First-principles data

DFT-PBE predicts that SiGe (P3m1) (at 4 GPa) has a lowest optical phonon at the zone centre (negative if imaginary) of 53.03 cm⁻¹.